| Formula | Symmetry | Case | Theory | Remark | Result |
|---|---|---|---|---|---|
| orthorhombic CuAgNi2Al2 intermetallic | Amm2 | - | HSE06 | - | near-Fermi-level density of states (DOS, window half-width ≈ 0.2 eV) 0.336 states/eV per atom |
| trigonal InScPt2Ga2 intermetallic | P-3m1 | P = 5 GPa | revTPSS | - | near-Fermi-level density of states (DOS, window half-width ≈ 0.2 eV) 0.429 states/eV per atom |
| rhombohedral PtGa intermetallic | R-3m | - | r2SCAN-L | - | near-Fermi-level density of states (DOS, window half-width ≈ 0.2 eV) 0.338 states/eV per atom; average vF 8.872 10⁵ m/s |
| tetragonal Mg5Zr4 intermetallic | I4/mmm | ε_biax = -1% in the (110) plane | TASK | - | near-Fermi-level density of states (DOS, window half-width ≈ 0.2 eV) 0.514 states/eV per atom |
| tetragonal FeCo3Zn4 intermetallic | P4/mmm | (001) biaxial strain, ε∥ = +3%, ε⊥ = 0 | PBEsol | - | near-Fermi-level density of states (DOS, window half-width ≈ 0.2 eV) 1.425 states/eV per atom; spin polarization around the Fermi energy -79.67 %; maximum spin magnetic moment on a single atom 2.460 Bohr magnetons; E_strained − E_unstrained 21.39 meV atom⁻¹; half-trace of the in-plane stress tensor (compression negative) 9.354 GPa |
| Zr3TaGe2 | P-3m1 | - | SG4 | - | near-Fermi-level density of states (DOS, window half-width ≈ 0.2 eV) 0.604 states/eV per atom |
| PtCu5Al4 | P3m1 | -1.2% biaxial strain in the (0001) plane | WC | doubtful | near-Fermi-level density of states (DOS, window half-width ≈ 0.2 eV) 0.288 states/eV per atom |
| trigonal Mo2ReS3Se3 | P3m1 | - | rev-vdW-DF2 | - | near-Fermi-level density of states (DOS, window half-width ≈ 0.2 eV) 0.396 states/eV per atom |
| tetragonal palladium nickel indium antimonide (PdNiInSb) | P4mm | - | M06-SX | - | near-Fermi-level density of states (DOS, window half-width ≈ 0.2 eV) 0.266 states/eV per atom; average vF 8.742 10⁵ m/s |
| orthorhombic ZrCoNiZn intermetallic | F222 | - | LAK | - | near-Fermi-level density of states (DOS, window half-width ≈ 0.2 eV) 0.500 states/eV per atom; average vF 3.884 10⁵ m/s |
| rhombohedral palladium sulfide (Pd2S3) | R-3m | - | optB88-vdW | - | near-Fermi-level density of states (DOS, window half-width ≈ 0.2 eV) 0.581 states/eV per atom; G_VRH 33.04 GPa; Hill Young's modulus EH 86.76 GPa; elastic modulus C11 133.2 GPa; elastic modulus C12 68.64 GPa; elastic modulus C13 54.29 GPa |
| rhombohedral GaIn3NAs3 | R3m | P = 8 GPa | LAK | - | near-Fermi-level density of states (DOS, window half-width ≈ 0.2 eV) 0.103 states/eV per atom |
| tetragonal IrPd intermetallic | I4_1/amd | cell parameters taken from IrNi | r2SCAN | - | near-Fermi-level density of states (DOS, window half-width ≈ 0.2 eV) 0.827 states/eV per atom; average vF 5.165 10⁵ m/s; G_VRH 221.0 GPa; Hill Young's modulus EH 588.8 GPa; elastic modulus C11 787.9 GPa; elastic modulus C12 531.6 GPa |
| orthorhombic Mn5In intermetallic | Cmmm | uniaxial strain ε = -2% along [010] | r2SCAN | doubtful: it relaxed to a cell whose proportions differ from the given one's by over 8% | near-Fermi-level density of states (DOS, window half-width ≈ 0.2 eV) 0.513 states/eV per atom; spin polarization around the Fermi energy -21.33 %; maximum spin magnetic moment on a single atom 4.121 Bohr magnetons; E_strained − E_unstrained 0.802 meV atom⁻¹; uniaxial stress (+ tensile, − compressive) -0.827 GPa |
| rhombohedral vanadium molybdenum antimonide (V3Mo3Sb2) | R32 | - | r2SCAN | - | near-Fermi-level density of states (DOS, window half-width ≈ 0.2 eV) 0.624 states/eV per atom |
| cubic strontium molybdenum sulfide (SrMoS3) | Pm-3m | P = 1.5 GPa | HSE06 | - | near-Fermi-level density of states (DOS, window half-width ≈ 0.2 eV) 0.421 states/eV per atom |
| PdHgIn4 | P4/mmm | - | PBEsol | - | near-Fermi-level density of states (DOS, window half-width ≈ 0.2 eV) 0.355 states/eV per atom; G_VRH 21.45 GPa; Hill Young's modulus EH 57.44 GPa; elastic modulus C11 94.15 GPa; elastic modulus C12 45.80 GPa; elastic modulus C13 47.04 GPa |
| orthorhombic W2Ti intermetallic | Cmcm | cell parameters taken from W2Mo | r2SCAN | - | near-Fermi-level density of states (DOS, window half-width ≈ 0.2 eV) 0.852 states/eV per atom |
| orthorhombic GeSi6C | Amm2 | uniaxial strain ε = -0.75% along [001] | optB86b-vdW | - | near-Fermi-level density of states (DOS, window half-width ≈ 0.2 eV) 0.095 states/eV per atom |
| cubic Fe4PtPd intermetallic | F-43m | tetrahedral magnetic structure | WC | - | near-Fermi-level density of states (DOS, window half-width ≈ 0.2 eV) 1.138 states/eV per atom; maximum spin magnetic moment on a single atom 2.094 Bohr magnetons; energy relative to the FM-initialized state 199.8 meV per Fe atom |
| cubic TaCoNiAl intermetallic | F-43m | - | r2SCAN+SOC | - | near-Fermi-level density of states (DOS, window half-width ≈ 0.2 eV) 0.924 states/eV per atom |
| hexagonal ScPdGa intermetallic | P6_3/mmc | - | r2SCAN | - | near-Fermi-level density of states (DOS, window half-width ≈ 0.2 eV) 0.414 states/eV per atom; G_VRH 50.84 GPa; Hill Young's modulus EH 133.1 GPa; ΔE (vs. Pnma phase) 8.64 meV atom⁻¹; polycrystalline Poisson's ratio ν (Hill average) 0.309; vL (polycrystal) 5.076 km s⁻¹ |
| rhombohedral AlB4Sb3As2 | R3m | - | HSE06 | - | near-Fermi-level density of states (DOS, window half-width ≈ 0.2 eV) 0.128 states/eV per atom |
| rhombohedral Nb4Mo intermetallic | R-3m | - | PBEsol | - | near-Fermi-level density of states (DOS, window half-width ≈ 0.2 eV) 1.045 states/eV per atom |